DFT results

When Sc$_7$PS$_5$ in #63 is calculated with DFT-HSE06, the max. abs. magnetic moment per Sc atom (within atomic spheres) is 0.14 μB.

When CoTe$_2$O$_5$ in #60 is calculated with DFT-HSE06, the calculated minimum direct energy gap is 3.15 eV and the calculated fundamental gap including spin–orbit effects is 3.10 eV.

When MgCd5Cl12 in C2/m is calculated with r²SCAN+rVV10, the hole effective mass at 5° from the normal to the ab plane is 6.0 m_e, the hole effective mass m$_h$* at 5° from [100] is 8.3 m_e and the effective hole mass parallel to b is 8.6 m_e.

When Ba2ZnN in Pnma is calculated with r²SCAN+rVV10, the formation energy from the elements is -0.46 eV/atom.